crystal	space group	case	functional	remark	result
monoclinic SiGe5N8	Cc	-	DFT-PBEsol	doubtful	energy of formation -0.33 eV/atom
In2SeS	-	two-dimensional (2D) nanosheet	HSE06@PBE	doubtful	electron affinity 4.47 eV
trigonal Pb3Si3CGe5	P3m1	-	optB88-vdW	-	density of states within about 0.4 eV of the Fermi level 0.181 states/eV per atom
hexagonal Zr2N2S	P63/mmc	-	PET-OMAD-S (machine-learned potential)	-	energy of formation -1.88 eV/atom